Calculated properties

Mn2Fe21B6 (Fm-3m) | G0W0@PBEsol | G0W0/PBEsol hot-electron lifetime at 2 eV 2.7 fs | inelastic mean free path λ for electrons at 2 eV from one-shot GW with a PBEsol starting point 0.5 nm | inelastic mean free path λ for electrons at 5 eV from one-shot GW with a PBEsol starting point 0.4 nm | quasihole lifetime at 2 eV from one-shot GW on top of PBEsol 3.1 fs | PBEsol+G₀W₀ inelastic mean free path (IMFP) of 2 eV holes 0.2 nm | majority-to-minority electron IMFP ratio λ↑/λ↓ at 2 eV from G₀W₀ with a PBEsol starting point 3.9
AlSbSe3 (Cmc21) | HSE06+D3 | computed band gap 1.92 eV
potassium beryllium phosphide (K4BeP2) (R-3m) | r²SCAN+rVV10 | magnetic moment per atom 0.00 μB per atom
potassium sodium manganese oxide (K2NaMnO4) (Fddd) | r²SCAN+U, with HSE06's ε∞ | ω_max(Γ) with LO–TO splitting 863 cm-1
β-Sn (I41/amd) | r²SCAN | magnetic moment per atom 0.00 μB per atom
Li2CaGeO4 (lithium calcium germanate) (I-42m) | r²SCAN+rVV10 | G 54 GPa | tensile modulus 136 GPa
intermetallic Pt3Ag2 (R-3m) | r²SCAN+rVV10 | current spin polarisation (positive for majority spin) 0.00 % | root-mean-square Fermi speed ⟨v_F²⟩^(1/2) 6.00 10⁵ m/s | smallest principal value of the plasma frequency tensor 4.73 eV | ρ × λ 7.4 10⁻¹⁶ Ω m² | ρ × λ (best axis) 6.0 10⁻¹⁶ Ω m² | resistivity–mean free path product along the least favorable axis 14.1 10⁻¹⁶ Ω m²
barium copper thorium sulfide (Ba2Cu2ThS5) (C2/m) | r²SCAN+rVV10 | bulk modulus 57 GPa
ordered Cd0.25Zn0.75O (P3m1) | r²SCAN | V/N 12.8 A^3/atom
intermetallic Zr2Co3Ga(20-23) surface (P63/mmc) | r²SCAN | surface formation energy 2.11 J m⁻²
CaHfO3 (calcium hafnate) (Cmcm) | r²SCAN | r2SCAN Boltzmann-transport lattice thermal conductivity κl along the best-conducting direction at 300 K 13.77 W/mK
Y5AsS4 (I4/m) | isotropic Eliashberg theory in r²SCAN | isotropic Eliashberg Tc 1.5 K
erbium cadmium sulfide (Er4CdS7) (Cm), (010) surface | r²SCAN+rVV10 | surface formation energy 1.21 J m⁻²
Ga2SiTe (I-42d) | full matrix elements in PBEsol, on HSE06's bands | mobility of electrons from a full-matrix-element calculation 280 cm2/V·s
Ag2HgSiTe4 (I-42m) | r²SCAN+rVV10 | r2SCAN Boltzmann-transport lattice thermal conductivity κl along the best-conducting direction at 300 K 0.48 W/mK | ΔκL/κL from natural to isotopically pure composition (r2SCAN+vdW, 300 K) 0.6 %
Hf2Se (dihafnium selenide) (P63/mmc) | r²SCAN+rVV10 | bulk modulus 128 GPa
Ce3GeO8 (I-42m) | a photodiode's simulation (drift-diffusion, with HSE06's gap and AMSET on r²SCAN's bands) | photodiode 3 dB bandwidth 0.45 GHz | product of 3 dB bandwidth and QE 0.45 GHz | photocurrent density at saturation 74.1 A/cm² | photodiode quantum efficiency (QE) at 193 nm 100 %
GeSb2Se4 (R3m) | HSE | computed direct gap Eg^dir 0.32 eV
sodium protactinium oxide (NaPaO3) (Pm-3m) | r²SCAN | magnetic moment per atom 0.00 μB per atom
magnesium beryllium telluride (MgBe2Te3) (Cmc21), temperature: 300 | r²SCAN | lattice thermal conductivity along the c axis at 300 K (BTE, r2SCAN) 18.36 W/mK
CdHgTeSe (I212121), temperature: 300 | r²SCAN+rVV10 | r2SCAN Boltzmann-transport lattice thermal conductivity κl along the best-conducting direction at 300 K 0.65 W/mK | κL (avg., isotopically pure, 300 K, r2SCAN-BTE) 0.57 W/mK | four-phonon contribution to the total scattering rate of heat-carrying phonons at 300 K (BTE, r2SCAN) 43.0 % | thermal-conductivity-weighted median phonon mean free path at 300 K from r2SCAN BTE calculations 5.5 nm | r2SCAN-BTE κl ∥ a at 300 K 0.63 W/mK | BTE-calculated b-direction phonon thermal conductivity κph at 300 K in r2SCAN 0.65 W/mK
FeB-type zirconium monogermanide | isotropic Eliashberg theory in r²SCAN | isotropic Eliashberg Tc (r2SCAN, SOC-corrected where applicable) 0.0 K
Li3BN2 (lithium boron nitride) (P42/mnm) | BSE on r²SCAN | linear dichroism at the N 1s absorption edge 4.64 Mb | E_CBM − E_peak for the first N K-edge XANES peak (BSE) 1.2 eV
intermetallic Hf2Pd3Zn (P4mm) | the RPA on formation and cohesion (on r²SCAN's orbitals) | formation energy in the random phase approximation -0.73 eV per atom | cohesive energy E_coh from ACFDT-RPA 4.82 eV per atom